formula & symmetry & case & method & result \\
\hline
CuRuTa & I4mm, tetragonal & platinum atom occupying a ruthenium lattice site, 1-in-9 replacement & PBEsol & electronic density of states near the Fermi level (within about 0.4 eV) 0.631 states/eV per atom \\
YGa4Al & Pmma & neutral Ga vacancy (next to 4 Al, 6 Ga and 2 Y), 48-atom cell & LDA & electronic density of states near the Fermi level (within about 0.4 eV) 0.375 states/eV per atom \\
SnSrS$_{2}$F & P4/nmm, tetragonal & - & r²SCAN+SOC & electronic density of states near the Fermi level (within about 0.4 eV) 0.168 states/eV per atom \\
Mo$_{3}$Se$_{3}$I & R$\bar{3}$, rhombohedral & neutral vacant molybdenum site, 28 atoms/cell & LDA & electronic density of states near the Fermi level (within about 0.4 eV) 0.460 states/eV per atom \\
Al$_{8}$IrTiHf & I4/mmm, tetragonal & - & TM & electronic density of states near the Fermi level (within about 0.4 eV) 0.419 states/eV per atom \\
tetragonal AlPt$_{3}$ & P4/mbm, tetragonal & iron atom occupying an aluminum lattice site, 1-in-8 replacement & r²SCAN+rVV10 & electronic density of states near the Fermi level (within about 0.4 eV) 0.531 states/eV per atom; near-E$_{F}$ spin polarization -1.89 %; net spin magnetic moment per cell 4.994 μB; largest single-site spin moment (m$_{max}$) 3.651 μB \\
Li3SrNb4O12 & Im-3 & P substituting for O, 1 in 24 & r²SCAN-L & electronic density of states near the Fermi level (within about 0.4 eV) 0.108 states/eV per atom \\
1T-NbS2 & P-3m1 & Zn substituting for Nb, 1 in 9 & vdW-DF-C09 & electronic density of states near the Fermi level (within about 0.4 eV) 0.446 states/eV per atom \\
La2Au3Cu & Pmm2 & - & vdW-DF3-opt1 & electronic density of states near the Fermi level (within about 0.4 eV) 0.685 states/eV per atom \\
Hf6FeSe2 & P31m & - & PBEsol & electronic density of states near the Fermi level (within about 0.4 eV) 0.672 states/eV per atom \\
Al$_{2}$AuZr & P4/mmm, tetragonal & mercury atom occupying an aluminum lattice site, 1-in-16 replacement & HSE06 & electronic density of states near the Fermi level (within about 0.4 eV) 0.343 states/eV per atom \\
Pt2Al3 & C2/m & - & rSCAN & electronic density of states near the Fermi level (within about 0.4 eV) 0.177 states/eV per atom \\